Calculated properties

Calculations on a near-interface oxygen vacancy in the a-HfO2/a-In2O3 stack with 2 Al substituted for 2 Hf next to the vacancy (z = 2.0 Å into amorphous HfO2, with z = 0 at interface 1) with TASK (remark: one site in one model; a metastable level in HSE06; the defect moves or rebonds away from this site; includes a wider rearrangement of the stack; involves a charge at which the stack's own anions bond to each other; the same calculation in HSE06 missed its lab check) yield a transition level above valence band of amorphous In2O3 (+2/+1) of 0.93 eV.